compound  symmetry  case  functional  remark  result
CaTa2O6  C2/m  -  PBEsol  -  theoretical density 6.727 g/cm3; average nearest-neighbor distance ⟨dNN⟩ 1.924 Å; lattice parameter b 3.812 Å; lattice parameter c 7.225 Å; conventional unit cell angle β 116.3 degrees; average distance d_avg from Ta to the 5 nearest atoms 1.971 Å
Mo2ZrHf  Fm-3m, cubic  -  r2SCAN  doubtful  intrinsic resistivity at 300 K 46.4 μΩ·cm
B4PAsSb2  Amm2, orthorhombic  -  PET-OMAD-S (machine-learned potential)  -  heat of formation 0.15 eV/atom
Pd4PtTa  P2/m, monoclinic  -  r²SCAN+rVV10  -  density of electronic states g(E) within roughly 0.4 eV on either side of the Fermi level 0.551 states/eV per atom
Mo2STe3  P-3m1, trigonal  -3% biaxial strain in the (0001) plane, other dimensions held  LDA  -  E_strained − E_unstrained 27.25 meV/atom; average in-plane stress (tensile positive) -6.963 GPa
Ga2Al2AsSb3  Pmm2, orthorhombic  -  HSE06  -  volume per atom 27.5 Å³ per atom
HfSiO4  I4_1/a, tetragonal  on the lattice of HfGeO4  r2SCAN  -  average nearest-neighbor distance ⟨dNN⟩ 1.761 Å; mean bond length between the Si site and its 4 nearest neighbours 1.675 Å
Cd5SSeTe3  R3m, rhombohedral  -  PBEsol  -  volume per atom 30.9 Å³ per atom
ZrS2  P6_3mc, hexagonal  +3% uniaxial strain along [11-20]  HISS  -  calculated Eg^dir 2.767 eV
AuAsS2  Pm  on the lattice of AuPS2  HSE06+D3  -  average nearest-neighbor distance ⟨dNN⟩ 2.196 Å; mean bond length between the As site and its 4 nearest neighbours 2.238 Å
Al2CuTi3  P2/m, monoclinic  -  r2SCAN  -  volume per atom 15.4 Å³ per atom
SnCu3  P6_3/mmc, hexagonal  +1.5% shear strain between [1-100] and [11-20]  r²SCAN+rVV10  doubtful  density of electronic states g(E) within roughly 0.2 eV on either side of the Fermi level 0.276 states/eV per atom
AlCo2Ge2  P-3m1, trigonal  on the lattice of Co2AlSi2  r2SCAN  -  e-ph resistivity at 300 K (I ∥ ab) 7.972 μΩ·cm; e-ph resistivity at 300 K (I ∥ c) 11.40 μΩ·cm; total EPC strength λ 0.170; electron mean free path λ (300 K) 17.66 nm
Se2S  C2, monoclinic  +1% biaxial strain in the (010) plane  HSE06+D3  -  maximum distance from Se to its first-shell neighbors 2.352 Å
TaKAs2  I-42d, tetragonal  +1.6% biaxial strain in the (001) plane  PET-OMat-S (machine-learned potential)  -  E_strained − E_unstrained 1.458 meV/atom; average in-plane stress (tensile positive) 0.424 GPa
ZrNiSn  P63mc  -  LAK  -  density of electronic states g(E) within roughly 0.2 eV on either side of the Fermi level 0.223 states/eV per atom